Simulation summary

AuCu5Sn2 (space group I4/mmm)
functional: MACE-MPA-0 (machine-learned potential)
elastic constant C44: 32.78 GPa
Poisson's ratio (Hill average): 0.383
longitudinal speed of sound in a polycrystal: 3.807 km/s
transverse speed of sound in a polycrystal: 1.660 km/s
elastic Debye temperature: 224.4 K

KB2TaO6 (space group R-3)
functional: SevenNet-l3i5 (machine-learned potential)
elastic constant C44: 11.91 GPa
Poisson's ratio (Hill average): 0.224

NbNi2Cu (space group I4/mmm)
functional: MACE-MPA-0 (machine-learned potential)
elastic constant C44: 145.4 GPa
Poisson's ratio (Hill average): 0.298
longitudinal speed of sound in a polycrystal: 6.190 km/s
transverse speed of sound in a polycrystal: 3.321 km/s
elastic Debye temperature: 471.8 K

La4PdAg3 (space group P4/mmm)
functional: MACE-MPA-0 (machine-learned potential)
elastic constant C44: 15.37 GPa
Poisson's ratio (Hill average): 0.361
longitudinal speed of sound in a polycrystal: 3.070 km/s
transverse speed of sound in a polycrystal: 1.430 km/s
elastic Debye temperature: 159.2 K

SrIn2P2 (space group R-3m)
functional: PET-OMat-S (machine-learned potential)
elastic constant C44: 21.86 GPa
Poisson's ratio (Hill average): 0.265
longitudinal speed of sound in a polycrystal: 4.313 km/s
transverse speed of sound in a polycrystal: 2.438 km/s
elastic Debye temperature: 269.4 K

SrRh3Sn2 (space group P6mm)
functional: GGA-PBEsol
elastic constant C44: 72.38 GPa
Drude plasma energy (mean over directions): 4.411 eV
Drude plasma energy (in the basal plane): 2.606 eV
Drude plasma energy (along c): 6.693 eV
resistivity times mean free path, ρλ (mean over directions): 15.99 10⁻¹⁶ Ω m²
resistivity times mean free path, ρλ (in the basal plane): 34.66 10⁻¹⁶ Ω m²

NaLiAl2O4 (space group R-3m), 1 + 1 superlattice
functional: PET-MAD-S 1.6 (machine-learned potential)
elastic constant C44: 77.77 GPa
Poisson's ratio (Hill average): 0.190
longitudinal speed of sound in a polycrystal: 9.126 km/s
transverse speed of sound in a polycrystal: 5.648 km/s
elastic Debye temperature: 903.6 K

PdNiIn2 (space group Fm-3m)
functional: DFT-LDA
elastic constant C44: 60.56 GPa
Poisson's ratio (Hill average): 0.392
longitudinal speed of sound in a polycrystal: 4.359 km/s
transverse speed of sound in a polycrystal: 1.837 km/s
elastic Debye temperature: 247.7 K

Mg2Be3S2Se3 (space group R3m)
functional: PET-OMAD-S (machine-learned potential)
elastic constant C44: 15.88 GPa
Poisson's ratio (Hill average): 0.321
longitudinal speed of sound in a polycrystal: 5.543 km/s
transverse speed of sound in a polycrystal: 2.845 km/s
elastic Debye temperature: 355.2 K

Cs2ZnSnTe4 (space group I-42m)
functional: PET-OMat-S (machine-learned potential)
elastic constant C44: 5.09 GPa
Poisson's ratio (Hill average): 0.262
longitudinal speed of sound in a polycrystal: 2.201 km/s
transverse speed of sound in a polycrystal: 1.250 km/s
elastic Debye temperature: 120.4 K

Al2CF2 (space group P-3m1)
functional: PET-MAD-S 1.6 (machine-learned potential)
remark: doubtful: the cell is unstable against strain in DFT
elastic constant C44: 8.66 GPa
Poisson's ratio (Hill average): 0.313
longitudinal speed of sound in a polycrystal: 5.772 km/s
transverse speed of sound in a polycrystal: 3.013 km/s
elastic Debye temperature: 457.0 K

TlMgZnBO3Br2 (space group R3)
functional: SevenNet-l3i5 (machine-learned potential)
elastic constant C44: 5.96 GPa
Poisson's ratio (Hill average): 0.337
longitudinal speed of sound in a polycrystal: 3.506 km/s
transverse speed of sound in a polycrystal: 1.739 km/s
elastic Debye temperature: 201.3 K

Cd2ScZn (space group F-43m)
functional: GGA-PBEsol
elastic constant C44: 51.85 GPa
Drude plasma energy (mean over directions): 5.160 eV
resistivity times mean free path, ρλ (mean over directions): 13.65 10⁻¹⁶ Ω m²
Poisson's ratio (Hill average): 0.326
longitudinal speed of sound in a polycrystal: 4.035 km/s
transverse speed of sound in a polycrystal: 2.052 km/s

Rb5CuSbAs (space group R3m)
functional: PET-MAD-S 1.6 (machine-learned potential)
elastic constant C44: 5.66 GPa
Poisson's ratio (Hill average): 0.300

Zn6SSe2Te3 (space group P3m1)
functional: Stillinger-Weber (force field)
elastic constant C44: 27.53 GPa
Poisson's ratio (Hill average): 0.322
longitudinal speed of sound in a polycrystal: 4.911 km/s
transverse speed of sound in a polycrystal: 2.517 km/s
elastic Debye temperature: 286.4 K

Sc3CuIn3Si2 (space group P-62m)
functional: PET-OMAD-S (machine-learned potential)
elastic constant C44: 54.70 GPa
Poisson's ratio (Hill average): 0.300
longitudinal speed of sound in a polycrystal: 4.986 km/s
transverse speed of sound in a polycrystal: 2.662 km/s
elastic Debye temperature: 333.9 K

RbGaGe (space group P63/mmc)
functional: GGA-PBEsol
elastic constant C44: 12.53 GPa
Poisson's ratio (Hill average): 0.207
longitudinal speed of sound in a polycrystal: 3.795 km/s
transverse speed of sound in a polycrystal: 2.306 km/s
elastic Debye temperature: 245.9 K

Cd4Hg4S7Se (space group P3m1)
functional: PET-OMAD-S (machine-learned potential)
elastic constant C44: 12.13 GPa
Poisson's ratio (Hill average): 0.384
longitudinal speed of sound in a polycrystal: 3.498 km/s
transverse speed of sound in a polycrystal: 1.521 km/s
elastic Debye temperature: 173.9 K

Hf4AgCu (space group P4/mmm)
functional: SevenNet-0 (machine-learned potential)
elastic constant C44: 27.79 GPa
Poisson's ratio (Hill average): 0.402
longitudinal speed of sound in a polycrystal: 3.546 km/s
transverse speed of sound in a polycrystal: 1.435 km/s
elastic Debye temperature: 178.7 K

ScIn3Te6 (space group R3)
functional: GGA-PBEsol
elastic constant C44: 9.57 GPa
Poisson's ratio (Hill average): 0.390
longitudinal speed of sound in a polycrystal: 3.255 km/s
transverse speed of sound in a polycrystal: 1.380 km/s
elastic Debye temperature: 147.2 K

MgCdZn2S4 (space group I-42m)
functional: PET-OMAD-S+D3(BJ) (machine-learned potential)
elastic constant C44: 30.96 GPa
Poisson's ratio (Hill average): 0.355
longitudinal speed of sound in a polycrystal: 5.050 km/s
transverse speed of sound in a polycrystal: 2.392 km/s
elastic Debye temperature: 291.9 K

BaZnAgGe2 (space group I-4m2)
functional: PET-OMAD-S (machine-learned potential)
elastic constant C44: 36.22 GPa
Poisson's ratio (Hill average): 0.275
longitudinal speed of sound in a polycrystal: 3.862 km/s
transverse speed of sound in a polycrystal: 2.152 km/s
elastic Debye temperature: 256.4 K

CaLaZn2As2 (space group P-3m1)
functional: PET-OMat-S (machine-learned potential)
elastic constant C44: 45.33 GPa
Poisson's ratio (Hill average): 0.218
longitudinal speed of sound in a polycrystal: 4.299 km/s
transverse speed of sound in a polycrystal: 2.582 km/s
elastic Debye temperature: 300.1 K

NbRhSi (space group F-43m)
functional: GGA-PBEsol
elastic constant C44: 99.98 GPa
Poisson's ratio (Hill average): 0.323
longitudinal speed of sound in a polycrystal: 6.468 km/s
transverse speed of sound in a polycrystal: 3.308 km/s
elastic Debye temperature: 432.3 K

Ga5AlP3As3 (space group P3m1)
functional: PET-MAD-S 1.6 (machine-learned potential)
elastic constant C44: 39.76 GPa
Poisson's ratio (Hill average): 0.240
Vickers hardness (empirical estimate): 6.723 GPa
longitudinal speed of sound in a polycrystal: 5.403 km/s
transverse speed of sound in a polycrystal: 3.161 km/s
elastic Debye temperature: 375.1 K

CaNi3Al2 (space group P6/mmm)
functional: PET-OMat-S (machine-learned potential)
elastic constant C44: 66.91 GPa
Poisson's ratio (Hill average): 0.252
longitudinal speed of sound in a polycrystal: 6.200 km/s
transverse speed of sound in a polycrystal: 3.572 km/s
elastic Debye temperature: 477.3 K

YZn2Ga2 (space group I4/mmm)
functional: SevenNet-l3i5 (machine-learned potential)
elastic constant C44: 3.43 GPa
Poisson's ratio (Hill average): 0.449
longitudinal speed of sound in a polycrystal: 3.789 km/s
transverse speed of sound in a polycrystal: 1.148 km/s
elastic Debye temperature: 147.0 K

MgCdCo2O4 (space group R3m)
functional: SevenNet-l3i5 (machine-learned potential)
remark: not the ground state
elastic constant C44: 19.53 GPa
Poisson's ratio (Hill average): 0.389
longitudinal speed of sound in a polycrystal: 5.492 km/s
transverse speed of sound in a polycrystal: 2.345 km/s
elastic Debye temperature: 333.4 K

ordered Ga0.2Al0.8P (space group I-4)
functional: GFN1-xTB (tight binding)
elastic constant C44: 46.10 GPa
Poisson's ratio (Hill average): 0.262
Vickers hardness (empirical estimate): 5.468 GPa
longitudinal speed of sound in a polycrystal: 6.631 km/s
transverse speed of sound in a polycrystal: 3.765 km/s
elastic Debye temperature: 447.4 K

In2Ga2AlAs5 (space group R3m)
functional: GGA-PBEsol
elastic constant C44: 29.69 GPa
Poisson's ratio (Hill average): 0.274
Vickers hardness (empirical estimate): 5.030 GPa
longitudinal speed of sound in a polycrystal: 4.561 km/s
transverse speed of sound in a polycrystal: 2.545 km/s
elastic Debye temperature: 288.9 K

LaAuZn2 (space group R3m)
functional: MACE-MPA-0 (machine-learned potential)
elastic constant C44: 23.82 GPa
Poisson's ratio (Hill average): 0.340
longitudinal speed of sound in a polycrystal: 3.115 km/s
transverse speed of sound in a polycrystal: 1.534 km/s
elastic Debye temperature: 182.6 K

Mg2Sn3S3Se2 (space group R-3m)
functional: GGA-PBEsol
elastic constant C44: 42.36 GPa
Poisson's ratio (Hill average): 0.289
longitudinal speed of sound in a polycrystal: 4.646 km/s
transverse speed of sound in a polycrystal: 2.531 km/s
elastic Debye temperature: 297.5 K